Calculations on K2O12ThW3 in R-3m with r2SCAN shifted to the HSE06 gap + SOC yield an E_onset (direct absorption, α = 1/μm) of 3.95 eV, a computed offset of the absorption onset above the band gap of 0.59 eV, an E_onset (direct absorption, α = 10/μm) of 4.43 eV, a coefficient of direct absorption for 589 nm light of 0.00 per μm and an ideal solar cell efficiency for a 0.5 μm thick absorber with direct absorption only of 0.2 %. With r2SCAN+rVV10 shifted to the HSE06 gap, we obtain for NH4InCl4 in I41/a an E_onset (direct absorption, α = 1/μm) of 5.12 eV, a computed offset of the absorption onset above the band gap of 0.01 eV, an E_onset (direct absorption, α = 10/μm) of 5.60 eV, a coefficient of direct absorption for 589 nm light of 0.00 per μm and an ideal solar cell efficiency for a 0.5 μm thick absorber with direct absorption only of 0.0 %. With r2SCAN+U shifted to the HSE06 gap, we obtain for CrF6HgRb in P312 an E_onset (direct absorption, α = 1/μm) of 4.35 eV, a computed offset of the absorption onset above the band gap of 0.24 eV, an E_onset (direct absorption, α = 10/μm) of 4.86 eV, a coefficient of direct absorption for 589 nm light of 0.00 per μm and an ideal solar cell efficiency for a 0.5 μm thick absorber with direct absorption only of 0.0 %. With r2SCAN shifted to the HSE06 gap, we obtain for C2ClN2NiRb in I4/mmm an E_onset (direct absorption, α = 1/μm) of 4.21 eV, a computed offset of the absorption onset above the band gap of 0.29 eV, an E_onset (direct absorption, α = 10/μm) of 4.21 eV, a coefficient of direct absorption for 589 nm light of 0.00 per μm and an ideal solar cell efficiency for a 0.5 μm thick absorber with direct absorption only of 0.0 %. With r2SCAN shifted to the HSE06 gap, we obtain for YCmV2O8 in I-4m2 an E_onset (direct absorption, α = 1/μm) of 4.36 eV, a computed offset of the absorption onset above the band gap of 0.32 eV, an E_onset (direct absorption, α = 10/μm) of 4.87 eV, a coefficient of direct absorption for 589 nm light of 0.00 per μm and an ideal solar cell efficiency for a 0.5 μm thick absorber with direct absorption only of 0.0 %. Calculations on Mo2O9SbTm in C2/c with r2SCAN shifted to the HSE06 gap (remark: 4f levels left out) yield an E_onset (direct absorption, α = 1/μm) of 4.32 eV, a computed offset of the absorption onset above the band gap of 0.12 eV, an E_onset (direct absorption, α = 10/μm) of 4.55 eV, a coefficient of direct absorption for 589 nm light of 0.00 per μm and an ideal solar cell efficiency for a 0.5 μm thick absorber with direct absorption only of 0.0 %. With r2SCAN shifted to the HSE06 gap, we obtain for alpha-P3N5 in C2/c an E_onset (direct absorption, α = 1/μm) of 5.35 eV, a computed offset of the absorption onset above the band gap of 0.29 eV, an E_onset (direct absorption, α = 10/μm) of 6.09 eV, a coefficient of direct absorption for 589 nm light of 0.00 per μm and an ideal solar cell efficiency for a 0.5 μm thick absorber with direct absorption only of 0.0 %. Calculations on BaCoLa8O26Si6 in P1 with r2SCAN+U shifted to the HSE06 gap yield an E_onset (direct absorption, α = 1/μm) of 6.13 eV, a computed offset of the absorption onset above the band gap of 1.00 eV, an E_onset (direct absorption, α = 10/μm) of 6.72 eV, a coefficient of direct absorption for 589 nm light of 0.00 per μm and an ideal solar cell efficiency for a 0.5 μm thick absorber with direct absorption only of 0.0 %. Calculations on MgNp3O12Rb2 in R-3m with r2SCAN shifted to the HSE06 gap yield an E_onset (direct absorption, α = 1/μm) of 2.89 eV, a computed offset of the absorption onset above the band gap of 0.01 eV, an E_onset (direct absorption, α = 10/μm) of 4.23 eV, a coefficient of direct absorption for 589 nm light of 0.00 per μm and an ideal solar cell efficiency for a 0.5 μm thick absorber with direct absorption only of 1.8 %. With r2SCAN+rVV10 shifted to the HSE06 gap, we obtain for Cs2Mn3Se4 in Ibam an E_onset (direct absorption, α = 1/μm) of 3.45 eV, a computed offset of the absorption onset above the band gap of 0.16 eV, an E_onset (direct absorption, α = 10/μm) of 3.89 eV, a coefficient of direct absorption for 589 nm light of 0.00 per μm and an ideal solar cell efficiency for a 0.5 μm thick absorber with direct absorption only of 1.5 %. Calculations on Ba(OH)2·H2O in Pmc21 with r2SCAN+rVV10 shifted to the HSE06 gap yield an E_onset (direct absorption, α = 1/μm) of 6.56 eV, a computed offset of the absorption onset above the band gap of 0.43 eV, an E_onset (direct absorption, α = 10/μm) of 7.69 eV, a coefficient of direct absorption for 589 nm light of 0.00 per μm and an ideal solar cell efficiency for a 0.5 μm thick absorber with direct absorption only of 0.0 %. Calculations on C8H22I4N2Pb in P2_1/c with r2SCAN+rVV10 shifted to the HSE06 gap yield an E_onset (direct absorption, α = 1/μm) of 2.83 eV, a computed offset of the absorption onset above the band gap of 0.00 eV, an E_onset (direct absorption, α = 10/μm) of 3.52 eV, a coefficient of direct absorption for 589 nm light of 0.00 per μm and an ideal solar cell efficiency for a 0.5 μm thick absorber with direct absorption only of 6.4 %. With r2SCAN shifted to the HSE06 gap, we obtain for Cu2F6Zn in Pnnm an E_onset (direct absorption, α = 1/μm) of 4.84 eV, a computed offset of the absorption onset above the band gap of 0.03 eV, an E_onset (direct absorption, α = 10/μm) of 4.85 eV, a coefficient of direct absorption for 589 nm light of 0.00 per μm and an ideal solar cell efficiency for a 0.5 μm thick absorber with direct absorption only of 0.0 %. With r2SCAN+U shifted to the HSE06 gap, we obtain for MnO8P2Zn2 in P2_1/c an E_onset (direct absorption, α = 1/μm) of 6.00 eV, a computed offset of the absorption onset above the band gap of 1.57 eV, an E_onset (direct absorption, α = 10/μm) of 7.03 eV, a coefficient of direct absorption for 589 nm light of 0.00 per μm and an ideal solar cell efficiency for a 0.5 μm thick absorber with direct absorption only of 0.0 %. Calculations on C16H32N4O8S2 in P-1 with r2SCAN+rVV10 shifted to the HSE06 gap yield an E_onset (direct absorption, α = 1/μm) of 4.10 eV, a computed offset of the absorption onset above the band gap of 0.01 eV, an E_onset (direct absorption, α = 10/μm) of 4.10 eV, a coefficient of direct absorption for 589 nm light of 0.00 per μm and an ideal solar cell efficiency for a 0.5 μm thick absorber with direct absorption only of 0.0 %. With r2SCAN shifted to the HSE06 gap + SOC, we obtain for Na2TlYCl6 in R-3 an E_onset (direct absorption, α = 1/μm) of 5.12 eV, a computed offset of the absorption onset above the band gap of 0.00 eV, an E_onset (direct absorption, α = 10/μm) of 5.23 eV, a coefficient of direct absorption for 589 nm light of 0.00 per μm and an ideal solar cell efficiency for a 0.5 μm thick absorber with direct absorption only of 0.0 %. With r2SCAN+rVV10 shifted to the HSE06 gap, we obtain for NdRb2S4Sm in P2/m (remark: 4f levels left out) an E_onset (direct absorption, α = 1/μm) of 3.58 eV, a computed offset of the absorption onset above the band gap of 0.46 eV, an E_onset (direct absorption, α = 10/μm) of 3.70 eV, a coefficient of direct absorption for 589 nm light of 0.00 per μm and an ideal solar cell efficiency for a 0.5 μm thick absorber with direct absorption only of 0.9 %. With r2SCAN+U shifted to the HSE06 gap, we obtain for AgNiAlF6 in P-31c an E_onset (direct absorption, α = 1/μm) of 5.37 eV, a computed offset of the absorption onset above the band gap of 0.47 eV, an E_onset (direct absorption, α = 10/μm) of 5.50 eV, a coefficient of direct absorption for 589 nm light of 0.00 per μm and an ideal solar cell efficiency for a 0.5 μm thick absorber with direct absorption only of 0.0 %. With r2SCAN shifted to the HSE06 gap, we obtain for magnesium acetylide in P4_2/mnm an E_onset (direct absorption, α = 1/μm) of 4.02 eV, a computed offset of the absorption onset above the band gap of 0.25 eV, an E_onset (direct absorption, α = 10/μm) of 5.73 eV, a coefficient of direct absorption for 589 nm light of 0.00 per μm and an ideal solar cell efficiency for a 0.5 μm thick absorber with direct absorption only of 0.0 %. Calculations on C14H10N6O4Zn in Cc with r2SCAN+rVV10 shifted to the HSE06 gap yield an E_onset (direct absorption, α = 1/μm) of 4.46 eV, a computed offset of the absorption onset above the band gap of 0.02 eV, an E_onset (direct absorption, α = 10/μm) of 4.54 eV, a coefficient of direct absorption for 589 nm light of 0.00 per μm and an ideal solar cell efficiency for a 0.5 μm thick absorber with direct absorption only of 0.0 %. With r2SCAN+rVV10 shifted to the HSE06 gap, we obtain for C8H7BrO4 in P21/c an E_onset (direct absorption, α = 1/μm) of 2.95 eV, a computed offset of the absorption onset above the band gap of 0.00 eV, an E_onset (direct absorption, α = 10/μm) of 3.04 eV, a coefficient of direct absorption for 589 nm light of 0.00 per μm and an ideal solar cell efficiency for a 0.5 μm thick absorber with direct absorption only of 5.2 %. Calculations on ISrTeTl in R3m with r2SCAN+rVV10 shifted to the HSE06 gap yield an E_onset (direct absorption, α = 1/μm) of 3.23 eV, a computed offset of the absorption onset above the band gap of 0.28 eV, an E_onset (direct absorption, α = 10/μm) of 3.57 eV, a coefficient of direct absorption for 589 nm light of 0.00 per μm and an ideal solar cell efficiency for a 0.5 μm thick absorber with direct absorption only of 3.2 %. With r2SCAN+U shifted to the HSE06 gap, we obtain for Li2NiO4Zr in I-4m2 an E_onset (direct absorption, α = 1/μm) of 5.05 eV, a computed offset of the absorption onset above the band gap of 0.76 eV, an E_onset (direct absorption, α = 10/μm) of 5.14 eV, a coefficient of direct absorption for 589 nm light of 0.00 per μm and an ideal solar cell efficiency for a 0.5 μm thick absorber with direct absorption only of 0.0 %. Calculations on Br4GaRb2Tl in P2/m with r2SCAN+rVV10 shifted to the HSE06 gap yield an E_onset (direct absorption, α = 1/μm) of 4.09 eV, a computed offset of the absorption onset above the band gap of 0.29 eV, an E_onset (direct absorption, α = 10/μm) of 4.64 eV, a coefficient of direct absorption for 589 nm light of 0.00 per μm and an ideal solar cell efficiency for a 0.5 μm thick absorber with direct absorption only of 0.0 %.